Simulation summary

| crystal | symmetry | functional | result |
|---|---|---|---|
| MgHg2Zn3O6 | #5 | PBEsol | lattice constant a 10.77 Å; b 4.735 Å; c lattice constant 6.762 Å; mass density 7.347 g/cm³; nearest-neighbor distance averaged over all atoms 2.022 Å; β (conventional cell) 109.9 ° |
| Hg2Zn3S4Se | #160 | PBEsol | lattice constant a 3.958 Å; c lattice constant 49.01 Å; mass density 6.030 g/cm³; nearest-neighbor distance averaged over all atoms 2.367 Å; min. internuclear distance 2.296 Å |